compound  space group  system  functional  remark  result
w-AlN  -  oxygen interstitial defect, μ_tot(q = -1) = 1 μB, μ_tot(q = -2) = 0 μB, q = -2 in a metastable atomic configuration  HSE06 + one-dimensional multiphonon theory  one charge is never the lowest (negative U); one vibration describes it poorly; depends on where the coupling is taken; such values missed their lab check badly, and real capture can be far faster  direct multiphonon capture cross-section at 300 K (electron capture at charge -1) 3.4e-18 cm²; direct multiphonon capture cross-section at 150 K (electron capture at charge -1) 5.1e-19 cm²; direct multiphonon capture cross-section at 450 K (electron capture at charge -1) 9.6e-18 cm²; direct multiphonon capture coefficient at 300 K (electron capture at charge -1) 7.2e-11 cm³/s; activation energy of the capture cross-section near 300 K (electron capture at charge -1) 0.07 eV
4H-SiC  P6_3mc  complex of a carbon interstitial and a gallium-on-silicon substitution, 4H polytype, charge 0, spin 1/2, on the quasi-cubic site of Si, about Cs symmetry, nucleus: Ga with 5 C at 1.96 to 2.21 Å, part of the defect, 2.2 Å from the atom with the most spin  r2SCAN on HSE06 geometries  the isotropic part lacks core polarization; in a test radical the isotropic part was over 25% off the all-electron value  isotropic ⁶⁹Ga hyperfine coupling a -2.01 MHz; axial ⁶⁹Ga hyperfine coupling b (A∥ = a + 2b) -1.65 MHz
amorphous In-Ga-O with In:Ga = 2:1  -  O atom (neighbours Ga at 1.79 Å (which has 4 O), In at 2.10 Å (6 O), In at 2.13 Å (6 O)), pristine, quenched model 3, 1 eV broadening, energies calibrated against the measured ZnO peak  r2SCAN with half a core hole  such values missed their lab check; a learned potential made the glass  onset of the O K-edge absorption (where the cross-section reaches 0.25 Mb) 532.00 eV; centroid of the O K-edge absorption (over 528 to 548 eV) 538.93 eV; peak energy of the O K-edge absorption (1st of 2 peaks) 534.1 eV; peak energy of the O K-edge absorption (2nd of 2 peaks) 537.7 eV
gaseous GaCl(NMe2)  -  name: chloro(dimethylamido)gallium  binary-encounter-Bethe (BEB) theory on Hartree-Fock orbitals with an ωB97M-V threshold  not checked against measurements  total electron-impact ionization cross section at 10 eV 0.339 Å²; total electron-impact ionization cross section at 12 eV 0.859 Å²; total electron-impact ionization cross section at 15 eV 2.26 Å²
wurtzite ZnO  P6_3mc  complex of a silicon-on-zinc substitution and a nitrogen-on-oxygen substitution, charge +1, Cs symmetry, local vibrational mode: the 8th highest of 10, in a phonon gap  r²SCAN  -  share of the mode's kinetic energy (on an O 1.69 Å from the defect's Si, the highest in share of 3 such) 0.45; share of the mode's kinetic energy (on an O 1.69 Å from the defect's Si, the 2nd highest in share of 3 such) 0.18; share of the mode's kinetic energy (on an O 1.69 Å from the defect's Si, the 3rd highest in share of 3 such) 0.09; share of the mode's kinetic energy (on the defect's N) 0.06; share of the mode's kinetic energy (on the defect's Si) 0.05; share of the mode's kinetic energy (on a Zn 1.99 Å from the defect's N) 0.02
InP  F-43m  knocked-on phosphorus atom, individual trajectory, 144-atom cell, T = 0 K, struck atom bound to 4 In atoms and given 10.9 eV of kinetic energy, directed about 3° from [100] and 52° from the direction of a bonding partner, In atom 4.5 Å forward along the recoil axis at a lateral offset of 1.9 Å  r2SCAN molecular dynamics  -  potential energy over the perfect crystal's (at 4.05 fs) 0.55 eV; potential energy over the perfect crystal's (at 5.45 fs) 0.96 eV; potential energy over the perfect crystal's (at 8.35 fs) 2.04 eV; potential energy over the perfect crystal's (at 11.44 fs) 3.29 eV; potential energy over the perfect crystal's (at 18.47 fs) 5.31 eV; potential energy over the perfect crystal's (at 26.84 fs) 5.94 eV
the aqueous cleavage of the Si-N bond of Si(NH2)2(OH)-NHSiH3 (a cluster model of silicon nitride) by acid hydrolysis with H3O⁺  -  2 further explicit waters, etchant at 1 mol/L, associative path  PBE0-D3(BJ)/SMD//B3LYP-D4  this method missed its lab check; the change with temperature is unreliable; probably overstates the barrier, as another protonated group would leave first; ωB97M-V's Si-N barriers are far below those from measured etch rates  log10 of the Eyring rate per bond in s⁻¹ (80 °C, 1 mol/L of etchant) 4.4; log10 of the Eyring rate per bond in s⁻¹ (160 °C, 1 mol/L of etchant) 5.7
all-amorphous Al2O3-on-SiO2 stack  -  O atom (bonded to 1 H at 1.02 Å, 1 Si at 1.75 Å and 1 Al at 1.85 Å; bonded to the added H; 0.5 Å into the amorphous SiO2 from the interface) at interstitial H (charge +1; 0.1 Å into the amorphous Al2O3 from the interface) in a stack  HSE06 ΔSCF  atoms' shifts narrowly missed their lab check; one small model of the interface; includes a wider rearrangement of the stack  core-level O 1s binding-energy shift (relative to the same atom without the defect) 2.39 eV
rhombohedral LaAlO3  R-3c  N on O's site, net spin 1 μB at charge +2 and 2 μB at charge +1, in a metastable form at charge +1  HSE06  one charge is never the lowest (negative U); a lower electronic state was found; such barriers missed their lab check, and real ones can be far lower  classical capture barrier from the configuration-coordinate curves (hole capture at charge +1) 2.41 eV
zircon-type HfSiO4  -  cobalt-on-hafnium substitution, charge -3, spin 1, about C2v symmetry, nucleus: Hf with 8 O at 2.00 to 2.36 Å, 3.4 Å from the atom with the most spin, mean of 2 alike  PBEsol on HSE06 geometries  hardly checked against measurements for such a metal; the isotropic part lacks core polarization  isotropic ¹⁷⁷Hf hyperfine coupling a -1.02 MHz; axial ¹⁷⁷Hf hyperfine coupling b (A∥ = a + 2b) 0.31 MHz
amorphous In-Ga-Zn-O (In:Ga:Zn = 4:1:1)  -  O atom (neighbours Zn at 1.99 Å (which has 4 O), In at 2.14 Å (5 O), In at 2.23 Å (6 O), In at 2.34 Å (6 O)), pristine, quenched model 6, 1 eV broadening, energies calibrated against the measured ZnO peak  r2SCAN with a full core hole  not checked against measurements; a learned potential made the glass  peak cross-section of the O K-edge absorption (1st of 3 peaks) 0.89 Mb; peak cross-section of the O K-edge absorption (2nd of 3 peaks) 0.96 Mb; peak cross-section of the O K-edge absorption (3rd of 3 peaks) 0.65 Mb
HF2⁻-mediated Si–N bond breaking in the SiF3-NHSiH3 cluster model of silicon nitride in water  -  microsolvated with 1 extra H2O, 1 mol·L⁻¹ etchant, associative (via adduct)  ωB97M-V/C-PCM//B3LYP-D4  this method missed its lab check; with so few waters the barrier may be far off; ωB97M-V's Si-N barriers are far below those from measured etch rates  Gibbs energy barrier at 25 °C (largest rise from the reactants or any minimum reached first) 36.7 kJ/mol; log10 of the Eyring rate per bond in s⁻¹ (25 °C, 1 mol/L of etchant) 6.4
interstitial H near the interface of HfO2/SiO2 on Si0.75Ge0.25(001) strained to Si  -  0.6 Å into the amorphous SiO2 from interface 4, the lower (001) face of Si0.75Ge0.25 against SiO2, bonded to 2 Si at charge +1, bonded to 1 Si at charge -1  HSE06  one site in one model; this method missed its lab check  relaxation energy after the vertical transition (charge 0 to -1) 0.36 eV; vertical level above valence band of Si0.75Ge0.25 (charge -1 to 0) 0.30 eV; relaxation energy after the vertical transition (charge -1 to 0) 0.28 eV; mass-weighted displacement ΔQ between the charge states (0/-1) 4.0 amu^½ Å
reaction AlH2(hfac)* → AlH2* + hfac* on Al/Cu-terminated θ-CuAl2(101)  -  hfac: hexafluoroacetylacetonate  optB88-vdW//rev-vdW-DF2  the same calculation in rev-vdW-DF2 missed its lab check; the saddle has no imaginary mode on a rigid slab; the surface itself rearranges; the barrier may be too low, as DFT didn't follow the whole path; DFT didn't follow the whole path  activation barrier from the adsorbed reactant 1.34 eV; energy of the transition state relative to the gas-phase reactant -0.83 eV
formation of Al(OH)2(NH2)(H2O) and AlF2Cl(H2O) from HCl and Al(OH)2(NHAlF2(H2O))(H2O) in aqueous solution  -  1 mol dm⁻³ in pure water, undissociated forms, no explicit solvent  r2SCAN-D4/SMD//B3LYP-D4  checked against only a few measurements  Gibbs energy of reaction at 25 °C -58.2 kJ/mol
the reaction Al(N(CH3)2)2(dmap)* → Al(N(CH3)2)2* + dmap* on Al/Cu-terminated η2-CuAl(001) (axes b < c < a)  -  dmap: 1-dimethylamino-2-propoxide  RPBE//rev-vdW-DF2  the barrier may be too low, as DFT didn't follow the whole path  activation barrier from the adsorbed reactant 0.53 eV; energy of the transition state relative to the gas-phase reactant -0.38 eV
monoclinic HfO2  P2_1/c  phosphorus-on-oxygen substitution, Wyckoff position 4e, coordinated by 3 Hf and 1 O at 2.19 Å on average, Δμ_i = 0 for all elements (elemental references)  HSE06  an unsure finite-size correction; not checked against measurements  formation energy with Fermi level at valence band top (charge +7) -9.88 eV
amorphous In-Ga-Zn-O (In:Ga:Zn = 2:1:3)  -  O atom (bonded to 1 In, 1 Ga and 2 Zn at 1.88 to 2.31 Å), pristine, quenched model 4  r²SCAN  such values missed their lab check; a learned potential made the glass  quadrupole coupling C_Q of ¹⁷O 1.77 MHz; field-gradient asymmetry η 0.74
amorphous In-Zn oxide (In:Zn = 1:3)  -  O atom (bonded to 2 In and 1 Zn at 1.90 to 2.12 Å), defect-free, quenched sample 5  HSE06 on r2SCAN geometries  such values missed their lab check; a learned potential made the glass  quadrupole coupling C_Q of ¹⁷O -3.14 MHz
reaction 1/2 [Cu(Me-amd)]2(g) + 3/2 N2O(g) → Cu(s) + CH3NC(CH3)NCO(g) + H2(g) + 3/2 N2(g) + 1/2 H2O(g)  -  Me-amd: N,N'-dimethylacetamidinate  r2SCAN+rVV10//rev-vdW-DF2  this method missed its lab check, putting depositions too far uphill  electronic reaction energy -2.92 eV; reaction free energy with each gas at 1 bar (200 °C) -4.69 eV; reaction free energy with each gas at 1 bar (300 °C) -5.00 eV; reaction free energy with each gas at 1 bar (400 °C) -5.31 eV
corundum (Al2O3)  -  interstitial manganese diffusion, path: the lowest for long-range travel within one plane, charge +1  r²SCAN  a change of spin could lower the barrier; a rival form or path lies close; not checked against measurements  migration volume (positive if pressure raises the barrier) 8.7 Å³
hexagonal BN  -  boron-on-nitrogen antisite defect, at the measured lattice, charge -1, spin 1/2, about C3v symmetry, nucleus: N with 3 B at 1.44 to 1.45 Å, 3.27 Å from the atom with the most spin, mean of 3 alike  HSE06  -  net p spin on the atom (in its PAW sphere) 0.010 electrons
gaseous IrO2I  -  name: iododioxoiridium  G0W0@ωB97X-D3(BJ)//ωB97X-D3(BJ)  not checked against measurements  binding energy of occupied level 13 (counted from the highest, with levels of like energy grouped) 29.4 eV; binding energy of occupied level 14 (counted from the highest, with levels of like energy grouped) 31.1 eV
Si0.5Ge0.5(100)-(2×1), with one F on each dimer atom  -  etch step (*Ge)(*Si)GeF2 + F2(g) → (*Si)GeF3 + *GeF (F2 breaking the Ge-Ge back bond; once the site has reacted with 1 F2), at the Ge that starts bonded to F at 1.72, F at 1.78, Si at 2.40 and Ge at 2.43 Å, whose 2.43 Å bond breaks, 1.22 nm² cell  RPBE//r2SCAN+rVV10  not checked against measurements; one random arrangement of the alloy  reaction energy (from the separated reactants to the product) -4.87 eV; reaction energy (from the separated reactants to the product, at the best site found) -5.13 eV